First-principles data

PBEsol gives trigonal Ti₂AgAl₃ in #156 a formation energy of -0.1 eV/atom.

RPA@PBEsol predicts that NbMn in Pm-3m (remark: doubtful: it includes the strain energy of another functional's geometry) has a formation energy of -0.2 eV/atom.

MACE-MPA-0 (machine-learned potential) gives tetragonal TiMnRu₂ in #123 a formation energy of -0.4 eV/atom.

HSE06 gives rhombohedral Zr₂CSb in #166 (remark: doubtful: it includes the strain energy of another functional's geometry) a formation energy of -0.9 eV/atom.